Simulation summary

We ran r2SCAN on a free-standing wire, 0.87 nm across and running along [010], of orthorhombic PdSi (Pnma) (14 atoms/cell, cell formula Pd7Si7) and found that its mean bond-length relaxation (d_relaxed − d_ideal)/d_ideal from the ideal cut is -2.2 % and its maximum internuclear distance across the wire is 7.5 angstrom.